Calculations on the reaction Si-H* + B2H6 → Si-B2H5* + H2 on Si(100)-2×1:H, with a single H on every dimer atom (1.18 nm² supercell) with HSE06-D3(BJ)//r2SCAN+rVV10 (remark: r2SCAN+rVV10 missed its lab check on barriers; a lower path may exist; other bonds change too) yield an E_TS − E_IS, with the adsorbed state as initial state (IS) of 1.45 eV and a transition-state energy relative to the separated reactants of 1.19 eV.

With rev-vdW-DF2//r2SCAN+rVV10, we obtain for the reaction Si2H6(g) → Si2H5* + H* (dissociative adsorption; Si2H5 goes to the Ge rest atom and H to the Ge adatom) at an adatom and the nearest rest atom (bare Ge and bare Ge) on clean Ge(111) 2×2 surface with Ge adatoms (1.66 nm² surface cell) (remark: r2SCAN+rVV10 missed its lab check on barriers; a lower path may exist) a surface reaction barrier from the adsorbed reactant, E_act of 0.85 eV, a transition-state energy relative to the separated reactants of 0.50 eV, a backward reaction barrier of 1.22 eV and an overall barrier height, largest energy difference between any state and a later, higher one of 0.85 eV.

With HSE06-D3(BJ)//r2SCAN+rVV10, we obtain for the etch step *AlF3 + HF(g) → *AlF3-F + H (on 1 O) (HF splitting its H-F bond) on fluorinated α-Al2O3(1-102), with 8.2 terminal F and 8.2 bridging F per nm² (1.22 nm² surface cell) (remark: not checked against measurements; a higher saddle may lie on the way; a lower path may exist; a surface atom is also pulled from its site; the saddle covers only a later part of the step; the surface is metastable, as it has a lower form) an E(TS) − E(adsorbed reactants) of 2.73 eV and a transition-state energy relative to the separated reactants of 1.37 eV.

With PBE0-D3(BJ) on r2SCAN+rVV10 geometries, we obtain for the reaction Si-H + HF → Si-F + H2 of one molecule with one Si-H bond in hydrogenated amorphous silicon (a-Si:H) containing 10% hydrogen (H12Si108 supercell) (cleaving one typical 1.5 Å bond, attacked Si center with r_Si–H = 1.50 Å and r_Si–Si = 2.30/2.30/2.36 Å, leaving H coordinated by 1 Si) (remark: barely checked against measurements; a learned potential made the glass; probably about 0.2 eV too low, to judge by coupled cluster on molecules) an E_a (from the molecule's lowest state next to the bond) of 1.71 eV.

Calculations on the reaction O-H* + Hf(MeCp)2Me(OMe) → O-Hf(MeCp)2Me* + MeOH (Hf(MeCp)2Me(OMe) = methoxo(methyl)bis(methylcyclopentadienyl)hafnium) on beta-Si3N4 (0001) with 6.0 OH and 6.0 NH groups per nm² (1.50 nm² supercell) with ωB97M-V//r2SCAN+rVV10 (remark: r2SCAN+rVV10 missed its lab check on barriers; the slab has a lower form) yield an E_TS − E_IS, with the adsorbed state as initial state (IS) of 0.77 eV and a transition-state energy relative to the separated reactants of -0.43 eV.

Calculations on the reaction O-Sn(NMe2)3* + H2O + H2O → O-Sn(NMe2)2(OH)* + HNMe2 + H2O (co-reactant's ligand exchange; following O-H* + Sn(NMe2)4 → O-Sn(NMe2)3* + HNMe2; the grafted Sn is bonded to one O of the surface) on SiO2(101) surface (α-cristobalite) bearing 4.9 OH/nm² as single silanols (1.63 nm² surface cell) with ωB97M-V//r2SCAN+rVV10 (remark: r2SCAN+rVV10 missed its lab check on barriers) yield a surface reaction barrier from the adsorbed reactant, E_act of 0.30 eV, a transition-state energy relative to the separated reactants of -0.83 eV, a barrier for the back reaction of the adsorbed products of 0.72 eV and an overall barrier height, largest energy difference between any state and a later, higher one, counting desorption of 1.39 eV.

Calculations on the reaction Si-O + H2O → Si-OH + H-O of one molecule with one Si-O bond in amorphous phase of CaMgSi2O6 (single site picked for low TS energy, d(Si–O) = 1.61 Å, attacked Si coordination 4 O, leaving O coordination 1 Si + 3 Ca, angles to the bond at that O = 94°, 105°, 136°) with PBE0-D3(BJ) on r2SCAN+rVV10 geometries (remark: barely checked against measurements; a learned potential made the glass; other bonds change too; probably about 0.2 eV too low, to judge by coupled cluster on molecules; the search is unsure in glasses with a metal; the highest of 2 saddles; includes the molecule's move from another atom, where it may react more easily; the attacked bond doesn't fully break) yield an E_a (from the molecule's lowest state next to the bond) of 0.96 eV.

Calculations on the reaction CH3SO3* → CH3* + SO2* + O* at a full inhibitor layer of methanesulfonic acid (bound by MeSO3H → CH3SO3* + ½ H2; 6.1 per nm²) on bare (110) face of tungsten (1.48 nm² supercell) with RPBE//r2SCAN+rVV10 (remark: r2SCAN+rVV10 missed its lab check on layers' densities and losses; other bonds change too) yield an activation energy of 1.64 eV and a max ΔE‡ from a minimum on the path of 3.00 eV.

With optB88-vdW//r2SCAN+rVV10, we obtain for the reaction [C4H9S]* + W(CO)6 → [C4H9S]W(CO)5* + CO at a full inhibitor layer of butanethiol (bound by BuSH → C4H9S* + ½ H2; 5.6 per nm²) on bare TiN(100) (1.78 nm² cell) (remark: not checked against measurements; from a constrained structure, not a true saddle; its electronic state is in doubt; the reference layer relaxed to a lower form) an E_TS − E_IS, with the adsorbed state as initial state (IS) of 5.26 eV.

Calculations on the reaction NH3 → NH2* + H* on bare (110) face of molybdenum (1.12 nm² supercell) with RPBE//r2SCAN+rVV10 (remark: r2SCAN+rVV10 missed its lab check on barriers) yield an E_TS − E_IS, with the adsorbed state as initial state (IS) of 0.92 eV and a transition-state energy relative to the separated reactants of 0.26 eV.

Calculations on the reaction Cl* + H* → HCl(g) (recombinative desorption) at neighbouring atoms of two dimers in one row (Si-Cl and Si-H) on H-precovered Si(001)-(2×1), reaction site excepted, with one P atom as the nearest non-bonded top-layer neighbour of like type (P with no H attached, in-plane cell area 2.36 nm2) with HSE06-D3(BJ)//r2SCAN+rVV10 (remark: r2SCAN+rVV10 missed its lab check on barriers; a lower path may exist) yield an activation barrier of 2.96 eV, a barrier for the back reaction of the adsorbed products of 0.08 eV and an overall barrier height, largest energy difference between any state and a later, higher one, counting desorption of 3.13 eV.

With ωB97M-V//r2SCAN+rVV10, we obtain for the reaction Ru(CO)3(dmbd·H)* + H2 → RuH(CO)3* + dmbd·H2 on amorphous Ta2O5 with 4.7 OH per nm², carrying the product of O-H* + Ru(dmbd)(CO)3 → O-Ru(CO)3(dmbd·H)* (1.27 nm² supercell) (remark: not checked against measurements; a higher saddle may lie on the way; one patch of a glass that a learned potential made; the precursor's own reaction is doubtful; the slab has a lower form) an E_TS − E_IS, with the adsorbed state as initial state (IS) of 0.76 eV and a transition-state energy relative to the separated reactants of 0.63 eV.

Calculations on the etch step *Hf + *OH + HF(g) → *Hf-F + H2O(g) (HF turning OH into H2O) on hydroxylated monoclinic HfO2 (-111) surface with 2.3 terminal OH/nm² and 2.3 bridging OH/nm² (1.31 nm² surface cell) with r2SCAN+rVV10 (remark: not checked against measurements; a barrierless path may exist; a higher saddle may lie on the way; a lower path may exist; the saddle covers only a later part of the step) yield an activation energy from the initial state of 0.07 eV and a transition-state energy relative to the separated reactants of -1.54 eV.

With HSE06-D3(BJ)//r2SCAN+rVV10, we obtain for the reaction SnCl2(g) + H* → SnHCl2* (insertion in a surface bond) at a surface Ge atom next to Ge on H-covered Si(001)-2×1 (2.36 nm² cell) (remark: not checked against measurements) an E(TS) − E(adsorbed reactants) of 1.43 eV, a transition-state energy relative to the separated reactants of 0.61 eV, a ΔE‡_rev of 1.45 eV and a largest energy rise from any state to any later state along the reaction coordinate of 1.43 eV.

Calculations on the reaction AsH3(g) + CH3* → AsH2* + CH4(g) (exchange with a surface group; the molecule's H atom bonds to the surface group's C atom, and the rest of the molecule stays on the surface) at a surface Ga atom on otherwise clean GaAs(111)A-2×2 (H adsorbed on a neighbouring As atom, 1.66 nm² slab cell) with rev-vdW-DF2//r2SCAN+rVV10 (remark: not checked against measurements) yield a surface reaction barrier from the adsorbed reactant, E_act of 1.00 eV, a transition-state energy relative to the separated reactants of 0.61 eV and a barrier for the back reaction of the adsorbed products of 1.67 eV.

Calculations on the reaction Hf(MeCp)2Me2 → Hf(MeCp)2Me* + Me* (Hf(MeCp)2Me2 = dimethylbis(methylcyclopentadienyl)hafnium) on native oxide of tungsten, modeled as amorphous WO3 with 4.1 OH per nm² (1.46 nm² supercell) with rev-vdW-DF2//r2SCAN+rVV10 (remark: r2SCAN+rVV10 missed its lab check on barriers; one patch of a glass that a learned potential made) yield an E_TS − E_IS, with the adsorbed state as initial state (IS) of 0.76 eV and a transition-state energy relative to the separated reactants of -0.11 eV.

With r2SCAN+rVV10, we obtain for the reaction O-H* + Hf(NMe2)4 → O-Hf(NMe2)3* + HNMe2 (Hf(NMe2)4 = tetrakis(dimethylamido)hafnium) on hydroxylated monoclinic ZrO2(-111), with 4.5 bridging OH per nm² (1.33 nm² cell) (remark: this method missed its lab check on barriers; includes a rearrangement of the surface) an E_TS − E_IS, with the adsorbed state as initial state (IS) of 0.52 eV.

Calculations on the reaction O-ZnEt* + H2O → O-Zn(OH)* + C2H6 (co-reactant's ligand exchange; following O-H* + ZnEt2 → O-ZnEt* + C2H6; the grafted Zn is bonded to one O and one OH of the surface) on OH-covered bixbyite In2O3(111), bridging OH site density 3.4 per nm² (1.78 nm² surface cell) with HSE06-D3(BJ)//r2SCAN+rVV10 (remark: r2SCAN+rVV10 missed its lab check on barriers) yield a surface reaction barrier from the adsorbed reactant, E_act of 1.37 eV, a transition-state energy relative to the separated reactants of 0.35 eV and a barrier for the back reaction of the adsorbed products of 1.04 eV.

With optB88-vdW//r2SCAN+rVV10, we obtain for the reaction OH* + BuSH → SBu* + H2O (BuSH = butanethiol) on a-Si2N2O surface with 1.7 NH2 nm⁻², 3.4 OH nm⁻² and 3.4 NH nm⁻² (1.18 nm² supercell) (remark: r2SCAN+rVV10 missed its lab check on barriers; its edge-sharing tetrahedra may be unusually reactive; one patch of a glass that a learned potential made; the slab has a lower form) an E_TS − E_IS, with the adsorbed state as initial state (IS) of 1.51 eV and a transition-state energy relative to the separated reactants of 0.66 eV.

With rev-vdW-DF2//r2SCAN+rVV10, we obtain for the reaction Al (adatom) + Si (top layer) → Al (top layer) + Si (adatom) (an adatom's exchange into the top layer) on clean Si(001)-2×1, strained by +1.5% in its plane (2.44 nm² cell) (remark: not checked against measurements; a bare dimer is flat rather than buckled in some state; a higher saddle may lie on the way; its electronic state is in doubt; on this stretched face a flat dimer may be lower) an activation barrier of 1.13 eV and a backward reaction barrier of 0.67 eV.

With RPBE//r2SCAN+rVV10, we obtain for the reaction O-H* + SnMe(NMe2)3 → O-SnMe(NMe2)2* + HNMe2 (first ligand exchange) on hydroxylated β-Ga2O3(010) with 5.8 terminal and 5.8 bridging OH/nm² (1.37 nm² surface cell) (remark: r2SCAN+rVV10 missed its lab check on barriers; a barrierless path may exist) a surface reaction barrier from the adsorbed reactant, E_act of 1.36 eV, a transition-state energy relative to the separated reactants of 1.57 eV, a barrier for the back reaction of the adsorbed products of 1.02 eV and an overall barrier height, largest energy difference between any state and a later, higher one, counting desorption of 1.57 eV.

With rev-vdW-DF2//r2SCAN+rVV10, we obtain for the reaction Hacac → acac* + H* (by O-H scission; Hacac = acetylacetone (enol)) on bare (111) face of platinum (1.07 nm² supercell) (remark: r2SCAN+rVV10 missed its lab check on barriers; its electronic state is in doubt) an E_TS − E_IS, with the adsorbed state as initial state (IS) of 0.67 eV and a transition-state energy relative to the separated reactants of -0.43 eV.

Calculations on the reaction Sb (adatom) + As (top layer) → Sb (top layer) + As (adatom) (an adatom's exchange into the top layer) on InAs(110) clean surface (1.57 nm² surface cell) with RPBE//r2SCAN+rVV10 (remark: not checked against measurements; a lower path may exist) yield an activation barrier of 0.86 eV and a backward reaction barrier of 0.49 eV.

With RPBE//r2SCAN+rVV10, we obtain for the reaction Hf(NEtMe)4 → C12H31HfN4* + H* (by C-H scission; Hf(NEtMe)4 = tetrakis(ethylmethylamido)hafnium) on bare (0001) face of ruthenium (1.01 nm² supercell) (remark: r2SCAN+rVV10 missed its lab check on barriers; crowded by its periodic images) an E_TS − E_IS, with the adsorbed state as initial state (IS) of 0.55 eV and a transition-state energy relative to the separated reactants of 1.43 eV.

Calculations on the reaction N-H* + HfCp(OMe)3 → N-Hf(OMe)3* + CpH (HfCp(OMe)3 = (cyclopentadienyl)trimethoxohafnium) on (3 NH2 + 1 NH3) per 4 top Al atoms on AlN(0001) (1.00 nm² supercell) with HSE06-D3(BJ)//r2SCAN+rVV10 (remark: r2SCAN+rVV10 missed its lab check on barriers; a lower path may exist; the polar slab has an unscreened field) yield an E_TS − E_IS, with the adsorbed state as initial state (IS) of 1.88 eV and a transition-state energy relative to the separated reactants of 1.08 eV.